DFT results

Q: What does AM05 give for CaNi2P2 (space group I4/mmm, #139) (cell parameters taken from YNi2P2)?
A: The DOS near EF (about ±0.2 eV) is 0.426 states/eV per atom.

Task: estimate the GLLB-SC result for rocksalt barium sulphide (space group Fm-3m, #225) (+1.5% biaxial strain parallel to (111), zero out-of-plane strain).
Answer: CBM effective mass 0.48 m0